Calculated properties

an O vacancy near the interface of orthorhombic Hf0.5Zr0.5O2(100) on amorphous Al2O3, 0.7 Å into the amorphous Al2O3 from interface 1, at a site bonded to 2 Al + 1 Hf / TASK (remark: one site in one model; the same calculation in HSE06 missed its lab check) / thermodynamic transition level (+1/0) with respect to the valence band maximum of orthorhombic Hf0.5Zr0.5O2 4.41 eV